DFT-HSE06 predicts that Sn on Hf's site next to W on Hf's site in monoclinic HfO2 in P21/c (charge -1, spin 1/2, about C1 symmetry, nucleus: W with 7 O at 2.03 to 2.18 Å, part of the defect and with the most spin) (remark: transition-metal guests' couplings missed their lab check; this charge is never the stable one; may be spin-contaminated; much of the isotropic part may be the PAW potential's error; the PAW potential made test molecules' isotropic parts too large; the orbital term is left out, and may be large; the isotropic part lacks core polarization; in a test radical the isotropic part was over 25% off the all-electron value) has an isotropic ¹⁸³W hyperfine coupling a of -341 MHz. DD-PBE0 on HSE06 geometries gives a Ga–W defect pair (Ga$_{Hf}$–W$_{Hf}$) in HZO in Pc (polar orthorhombic phase, Hf and Zr in alternate (001) planes, charge -2, spin 3/2, about C1 symmetry, nucleus: W with 6 O at 2.05 to 2.20 Å, part of the defect and with the most spin) (remark: transition-metal guests' couplings missed their lab check; much of the isotropic part may be the PAW potential's error; the PAW potential made test molecules' isotropic parts too large; the orbital term is left out, and may be large; the isotropic part lacks core polarization) an isotropic ¹⁸³W hyperfine coupling a of -155 MHz.